DFT results

| formula | symmetry | system | theory | result |
|---|---|---|---|---|
| SrAg$_{26}$F$_{27}$ | Fm-3m, cubic | - | r²SCAN | formation energy -1.28 eV/atom |
| Ag$_{2}$CuSbS$_{4}$ | Pmn2$_{1}$, orthorhombic | - | the study of doping limits (r2SCAN, against HSE06's band edges) | n-type doping limit below the conduction-band bottom -0.04 eV |
| TaW$_{7}$(110) | Im-3m, cubic | slab: large | RPBE | adsorption energy of Cl by RPBE -1.61 eV |
| MgGeTeO$_{6}$ | P312, trigonal | - | r²SCAN | bulk modulus 138 GPa |